Simulation summary

- T-phase (P42/nmc) ZrO2 (101) film with 6 layers of metal ions and vacuum on both sides, 1 Ta on Zr sites and 1 N on O sites per 45 Å² cell, outermost cation layer, unterminated, Miller indices referred to a 3.6 × 3.6 × 5.2 Å cell: r2SCAN+rVV10 (remark: this method missed its lab check) tantalum segregation energy relative to the mid-slab position, negative values favorable -0.232 eV per Ta